DFT results

HSE06 run on wurtzite AlN (P63mc), Be on Al's site next to Zn on Al's site, in its lowest form at each charge (remark: the spin is unsure; not checked against measurements) finished: lowest principal value of the elastic dipole (positive if it expands the crystal) (charge 0) = 1.8 eV, middle principal value of the elastic dipole (positive if it expands the crystal) (charge 0) = 3.3 eV, highest principal value of the elastic dipole (positive if it expands the crystal) (charge 0) = 3.6 eV